formula & space group & case & functional & remark & result \\
\hline
Cu$_3$CsO$_2$ & #164 & Mn incorporated on the Cu sublattice, 1 in every 18 substituted & PBEsol & - & substitutional energy 0.32 eV \\
In$_3$Rh$_2$La$_3$ & #12 & (010) slab, 4.8 Å thick layer & HSE06 & doubtful: it includes the strain energy of another functional's geometry & surface energy 1.07 J m-2 \\
Ti4AuZn & P4/mmm & - & PBEsol & - & enthalpy of formation -0.27 eV per atom \\
Cu2MoSe4 & P-42m & - & rev-vdW-DF2 & - & calculated VBM–CBM gap 0.64 eV \\
Sr2Y2Cu2SeSTe4 & Amm2 & - & vdW-DF3-opt2 & - & calculated VBM–CBM gap 0.58 eV \\
Al$_2$Ga$_2$BP$_5$ & #8 & - & LDA & - & volume per atom 18.1 A^3/atom \\
NiCoIr$_2$ & #119 & (100) slab, 7.2 Å thick layer & BEEF-vdW & - & work function Φ 5.38 eV \\
SrCa2Te3 & P-3m1 & (10-10) surface, 11.8 Å film & r²SCAN & - & EA 2.78 eV \\
Sn$_2$FeLiO$_6$ & #15 & (001) slab, 5.5 Å thick layer & PBEsol & not the ground state & EA 5.35 eV \\
GaFe$_5$V$_4$ & #123 & (101) slab, 8.4 Å thick layer & PBEsol & doubtful & surface energy 3.12 J m-2 \\
FeRuP$_2$ & #26 & neutral antisite P on the Ru sublattice, simulation box of 32 atoms & PBEsol+DMFT & - & largest long-lived d-shell local moment in the paramagnetic state 0.298 μ_B; largest instantaneous d-shell moment m$_{inst}$ 1.659 μ_B \\
PbFAt & - & Ag incorporated on the Pb sublattice in a sheet, 1 in every 8 substituted & r²SCAN & - & substitutional energy 2.17 eV \\